formula, case, theory, "r(O-Ga), bond formed, in the product geometry [angstrom]", "r(H-As), bond formed, in the product geometry [angstrom]"
clean GaAs(111)A-2×2, "reaction H2O(g) → OH* + H* (dissociative adsorption; OH goes to the Ga atom and H to the As atom) at two bonded surface atoms (bare Ga and bare As), 1.66 nm² cell", r2SCAN+rVV10, 1.82, 1.51